formula	symmetry	system	theory	result
RuFe₂Pd	P4/mmm, #123	under uniaxial strain of -1.6% in the [100] direction	MACE-MPA-0 (machine-learned potential)	volume per atom 14 Å^3/atom
ZrSi₇C₈	P3m1, #156	-	GFN1-xTB (tight binding)	elastic stiffness coefficient c44 -155.1 GPa